{"compound": "tetragonal ScB3N4", "space_group": "P-4m2", "system": "keeping the AlB3N4 lattice", "method": "r2SCAN", "minimum optical phonon frequency ω_min at the Γ point (imaginary modes negative) [cm-1]": -42.11}
{"compound": "triclinic ordered MgAs0.5P3.5", "space_group": "P1", "method": "PBEsol0+SOC", "calculated direct band gap [eV]": 1.769}
{"compound": "rhombohedral ordered InSe0.75S0.25", "space_group": "R3m", "method": "HSE06+D3(BJ)", "me* [m₀]": 0.13}
{"compound": "NbWSbP", "space_group": "Imm2", "method": "HSE06", "calculated electronic band gap [eV]": 0.00}
{"compound": "monoclinic Ag3ZnYBa", "space_group": "Cc", "method": "PET-OMat-S (machine-learned potential)", "remark": "doubtful: the cell and its end members may not have kept one structure", "mixing energy relative to BaYZn4 and BaYAg4 in the Immm structure [meV/atom]": -3.009}
{"compound": "hafnon (hafnium silicate)", "lab value": "HfSiO4 (amorphous): band gap = 6.0 eV", "method": "r2SCAN0", "calculated electronic band gap [eV]": 8.40}
{"compound": "tetragonal Zn2CuPd3", "space_group": "P4/mmm", "method": "r2SCAN", "DOS near EF (about ±0.4 eV) [states/eV per atom]": 0.265}
{"compound": "rhombohedral Sc4Sr3O9", "space_group": "R-3", "method": "M06-SX", "calculated electronic band gap [eV]": 5.40}